Pt3Ru4 (No. 139) by LDA -> electronic density of states near the Fermi level (within about 0.2 eV) 0.864 states/eV per atom
Co2YGe2 (No. 139), (1 0 0) facet, thickness t = 3.9 Å by PBEsol -> electronic density of states near the Fermi level (within about 0.2 eV) 0.975 states/eV per atom